Calculated properties

La8AgIn2 [Immm]
functional: r2SCAN
theoretical bandgap: 0.0 eV

C13H12ClN3O3 [No. 9]
functional: r²SCAN+rVV10
first-neighbor distance r(C–Cl): 1.74 Å

SrMgF4 [No. 63]
functional: r2SCAN
conduction-band effective mass along b: 0.54 m_e
c-axis electron effective mass: 0.61 m_e
me*[100]: 0.63 m_e

NbMoRhPt [Pmmm]
functional: r2SCAN
number of electrons in occupied 5d states per Pt atom: 8.7
EF-referenced center of mass of the occupied Pt 5d partial DOS: -4.28 eV

K2Eu2BiSb [P4mm]
functional: r²SCAN+rVV10
average electron effective mass: 0.86 m_e

Y3Mg [No. 71]
functional: r2SCAN
interband ε2 at 0.5 eV: 55
interband ε2 at 0.75 eV: 36
interband ε2 at 1 eV: 28
interband ε2 at 1.25 eV: 17
interband ε2 at 1.5 eV: 16
interband ε2 at 2 eV: 21

Li2Cu2TiS4 [No. 121]
functional: r2SCAN
first-neighbor distance r(Ti–S): 2.26 Å
first-neighbor distance r(Cu–S): 2.34 Å
first-neighbor distance r(Li–S): 2.43 Å

AgGaAl2 [No. 15]
functional: r2SCAN
ΔEf: 0.1 eV atom⁻¹

La2ZnGa7 [P-4m2]
functional: r2SCAN
number of electrons in occupied 5d states per La atom: 2.1
EF-referenced center of mass of the occupied La 5d partial DOS: -2.92 eV
number of electrons in occupied 4f states per La atom: 0.2
EF-referenced center of mass of the occupied La 4f partial DOS: -1.53 eV
number of electrons in occupied 3d states per Zn atom: 9.9
EF-referenced center of mass of the occupied Zn 3d partial DOS: -7.88 eV

FeGeOS [No. 29]
functional: r2SCAN
effective hole mass along the crystallographic c axis: 9.3 m_e
a-axis hole mass mh,a: 19 m_e
mh* (∥ b): 32 m_e

Ti3Fe5 [P4/mmm]
functional: r2SCAN
interband ε2 averaged over 800–2500 nm: 35

Ba2PdAu7 [No. 115]
functional: r2SCAN
colour parameter L*: 73
a* value: 2
CIELAB yellow-blue coordinate b*: 6
colour coordinate C* (CIELAB): 7

Pt5AlGe [No. 123]
functional: r2SCAN
remark: metallic, and in good metals electrons carry most of the heat
bulk-to-shear modulus ratio: 2.61
longitudinal speed of sound: 4.52 km s⁻¹
transverse acoustic velocity: 2.28 km s⁻¹
average speed of sound: 2.55 km s⁻¹
Debye temperature: 305 K
amorphous limit of the lattice thermal conductivity: 0.81 W/m-K

PdP2O7 [No. 14]
functional: r2SCAN
electron DOS effective mass: 1.8 m_e
electron effective density of states (Nc) at 300 K: 6.1e+19 cm^-3
energy difference between the first and second conduction bands: 0.08 eV
effective mass (holes): 2.8 m_e
density of states effective mass of holes: 2.7 m_e
VB effective density of states at 300 K: 1.1e+20 cm^-3

Ca2TaWO6 [No. 146]
functional: r²SCAN+U
first-neighbor distance r(Ta–O): 1.97 Å
first-neighbor distance r(W–O): 2.10 Å
first-neighbor distance r(Ca–O): 2.31 Å

Y3RuGa3Si2 [No. 189]
functional: r2SCAN
interband ε2 at 3 eV: 23
interband ε2 at 5 eV: 10

Li4RhIn [No. 11]
functional: r2SCAN
minimum Li–Li interatomic distance: 2.41 Å
first-neighbor distance r(Li–Rh): 2.66 Å
first-neighbor distance r(Rh–In): 2.68 Å

SrCoIrO6 [No. 149]
functional: r²SCAN+U
first-neighbor distance r(Co–O): 1.88 Å
first-neighbor distance r(Ir–O): 1.90 Å
first-neighbor distance r(Sr–O): 2.51 Å

Rb2Ta(IO3)6 [No. 148]
functional: r2SCAN
density of states at the Fermi level with spin-orbit coupling: 0.24 per eV per atom

Pd7AuGa2 [No. 139]
functional: r2SCAN
ΔEf: -0.4 eV atom⁻¹

KCd2Cl5 [No. 63]
functional: r²SCAN+rVV10
effective hole mass along the crystallographic c axis: 0.47 m_e
mh* (∥ b): 8.2 m_e
a-axis hole mass mh,a: 36 m_e

La6FeBr10 [No. 76]
functional: r²SCAN+rVV10
me* (∥ ab): 7.7 m_e
c-axis electron effective mass: 3.6 m_e

C14H18N2O3S [No. 2]
functional: r²SCAN+rVV10
first-neighbor distance r(H–N): 1.02 Å
first-neighbor distance r(C–H): 1.08 Å
first-neighbor distance r(C–O): 1.22 Å
first-neighbor distance r(C–N): 1.35 Å
minimum C–C interatomic distance: 1.38 Å
first-neighbor distance r(C–S): 1.67 Å

Nb5CrRu10B4 [No. 83]
functional: r2SCAN
total magnetic moment per atom: 0.0 μ_B/atom

Sc4Ni2C5 [No. 25]
functional: r2SCAN
nickel electric field gradient (Vzz): 4.71 ×10²¹ V/m²
asymmetry parameter η of the Ni EFG tensor: 0.63
Ni NQCC (absolute value): 18.5 MHz
frequency of the uppermost Ni NQR line: 9.81 MHz

MnIr7 [No. 225]
functional: r2SCAN
colour parameter L*: 87
a* value: 2
CIELAB yellow-blue coordinate b*: 1
colour coordinate C* (CIELAB): 2

Na4In3AlSe8 [R-3m]
functional: r2SCAN
distance to the convex hull: 26 meV per atom
atomization energy per atom: 3.25 eV atom⁻¹
theoretical density: 4.87 g/cm³

CsPa(PO4)2 [P-3]
functional: HSE06
theoretical bandgap: 4.5 eV

C7H4FeN2O6 [Pna21]
functional: r²SCAN+rVV10
mean Fe spin moment together with the spin it induces in its surroundings: 4 μ_B

Pt5Zn2Si [No. 55]
functional: r2SCAN
electronic density of states at the Fermi level N(EF): 0.19 per eV per atom

NaPbTaO5 [No. 15]
functional: r2SCAN
energy separation ΔE to the next valence band: 0.07 eV

Ti2NiIr2AgAl2 [No. 115]
functional: r2SCAN
N_3d(EF) of Ti in states/(eV·Ti atom): 0.91
N_3d(EF) of Ni in states/(eV·Ni atom): 0.50
N_5d(EF) of Ir in states/(eV·Ir atom): 0.36
N_4d(EF) of Ag in states/(eV·Ag atom): 0.19
N_3p(EF) of Al in states/(eV·Al atom): 0.30